Simulation summary

1. subsurface interstitial O under the Ru(10-10) surface, 1.4 O atoms/nm², most stable site up to 2.15 Å deep: rev-vdW-DF2 vibrational frequency of O in the fixed host (lowest of three modes) 474 cm⁻¹, vibrational frequency of O in the fixed host (middle of three modes) 513 cm⁻¹, vibrational frequency of O in the fixed host (highest of three modes) 614 cm⁻¹
2. interstitial O atom just below the stepped (211) surface of iridium, O coverage 9.6 atoms/nm² (7 per cell), most weakly bound atom at its most stable subsurface site within 2.15 Å of the surface, the rest staying adsorbed: rev-vdW-DF2 (remark: metastable, as a structure with another adatom moved lies lower) vibrational frequency of O in the fixed host (lowest of three modes) 529 cm⁻¹, vibrational frequency of O in the fixed host (middle of three modes) 580 cm⁻¹, vibrational frequency of O in the fixed host (highest of three modes) 630 cm⁻¹
3. one oxygen atom introduced into the amorphous W₂N structure, in one cell, at the most stable site, with nearby atoms W 1.99, W 2.05, W 2.25, N 2.27 Å away: r²SCAN (remark: a learned potential made the glass) vibrational frequency of O in the fixed host (lowest of three modes) 320 cm⁻¹, vibrational frequency of O in the fixed host (middle of three modes) 493 cm⁻¹, vibrational frequency of O in the fixed host (highest of three modes) 666 cm⁻¹
4. adsorbed O atom on IrAl(110) with mixed Al–Ir termination, O coverage 5.9 atoms/nm² (3 per cell), most weakly bound adatom at its most stable site, the rest staying adsorbed: rev-vdW-DF2 vibrational frequency of O in the fixed host (lowest of three modes) 281 cm⁻¹, vibrational frequency of O in the fixed host (middle of three modes) 446 cm⁻¹, vibrational frequency of O in the fixed host (highest of three modes) 538 cm⁻¹
5. O absorbed interstitially just under the Al-terminated Al₃Ta(110) surface, O coverage 4.3 atoms/nm² (3 per cell), most weakly bound atom at its most stable subsurface site within 2.15 Å of the surface, the rest staying adsorbed: rev-vdW-DF2 vibrational frequency of O in the fixed host (lowest of three modes) 177 cm⁻¹, vibrational frequency of O in the fixed host (middle of three modes) 435 cm⁻¹, vibrational frequency of O in the fixed host (highest of three modes) 606 cm⁻¹
6. subsurface interstitial O under the Pd(111) surface, 1.7 O atoms/nm², most stable site 2.15 to 4.3 Å deep: rev-vdW-DF2 vibrational frequency of O in the fixed host (lowest of three modes) 503 cm⁻¹, vibrational frequency of O in the fixed host (middle of three modes) 504 cm⁻¹, vibrational frequency of O in the fixed host (highest of three modes) 516 cm⁻¹
7. one oxygen atom introduced into the amorphous Ir₄₅Ta₅₅ structure, one cell, ground-state site, nearby Ta at 2.00, 2.04, 2.06 and 2.10 Å: r²SCAN (remark: a learned potential made the glass) vibrational frequency of O in the fixed host (lowest of three modes) 446 cm⁻¹, vibrational frequency of O in the fixed host (middle of three modes) 501 cm⁻¹, vibrational frequency of O in the fixed host (highest of three modes) 625 cm⁻¹
8. atomic O on the Al-terminated θ-CuAl2(001) surface, O coverage 5.5 atoms/nm² (4 per cell), most weakly bound adatom at its most stable site, the rest staying adsorbed: rev-vdW-DF2 vibrational frequency of O in the fixed host (lowest of three modes) 358 cm⁻¹, vibrational frequency of O in the fixed host (middle of three modes) 415 cm⁻¹, vibrational frequency of O in the fixed host (highest of three modes) 484 cm⁻¹
9. one oxygen atom introduced into the amorphous W₃₆Si₁₄N₅₀ structure, in one cell, at the most stable site, with nearby atoms Si 1.66, W 2.16, W 2.60, W 2.61 Å away: r²SCAN (remark: a learned potential made the glass) vibrational frequency of O in the fixed host (lowest of three modes) 283 cm⁻¹, vibrational frequency of O in the fixed host (middle of three modes) 454 cm⁻¹, vibrational frequency of O in the fixed host (highest of three modes) 645 cm⁻¹
10. one oxygen atom introduced into the amorphous WSi₂ structure, in one cell, at the highest saddle of the easiest endless path, with nearby atoms Si 1.71, Si 1.77, Si 1.96, W 2.58 Å away: r²SCAN (remark: a learned potential made the glass; no mode is imaginary here, as the unstable one also moves the host) vibrational frequency of O in the fixed host (lowest of three modes) 147 cm⁻¹, vibrational frequency of O in the fixed host (middle of three modes) 373 cm⁻¹, vibrational frequency of O in the fixed host (highest of three modes) 652 cm⁻¹
11. subsurface interstitial O under the Cu(100) surface, 1.7 O atoms/nm², most stable site 2.15 to 4.3 Å deep: rev-vdW-DF2 vibrational frequency of O in the fixed host (lowest of three modes) 339 cm⁻¹, vibrational frequency of O in the fixed host (middle of three modes) 400 cm⁻¹, vibrational frequency of O in the fixed host (highest of three modes) 404 cm⁻¹
12. saddle-point configuration for an inward O hop at the Si-terminated TaSi₂(101̄2) surface, adsorbed oxygen at 4.9 atoms per nm² (5 per cell), only the most loosely bound atom going subsurface, between its most favorable sites on the surface and at most 2.15 Å below it: rev-vdW-DF2 (remark: the saddle leads to a state with a displaced host atom) vibrational frequency of O in the fixed host (lower of two modes across the path) 289 cm⁻¹, vibrational frequency of O in the fixed host (higher of two modes across the path) 595 cm⁻¹
13. TS geometry for migration of atomic oxygen into Pt(111), oxygen coverage 2.1 nm⁻², connecting the most favorable sites on the surface and at most 2.15 Å beneath it: rev-vdW-DF2 vibrational frequency of O in the fixed host (lower of two modes across the path) 348 cm⁻¹, vibrational frequency of O in the fixed host (higher of two modes across the path) 485 cm⁻¹
14. adsorbed O atom on Al₃Sc(111) with mixed Al–Sc termination, 1.1 O/nm², most stable site: rev-vdW-DF2 vibrational frequency of O in the fixed host (lowest of three modes) 379 cm⁻¹, vibrational frequency of O in the fixed host (middle of three modes) 414 cm⁻¹, vibrational frequency of O in the fixed host (highest of three modes) 470 cm⁻¹
15. subsurface interstitial O under the Ru/Si-terminated CsCl-type RuSi(110) surface, areal oxygen concentration 1.4 nm⁻², lowest-energy configuration with the atom in the first 2.15 Å below the surface: rev-vdW-DF2 vibrational frequency of O in the fixed host (lowest of three modes) 405 cm⁻¹, vibrational frequency of O in the fixed host (middle of three modes) 431 cm⁻¹, vibrational frequency of O in the fixed host (highest of three modes) 540 cm⁻¹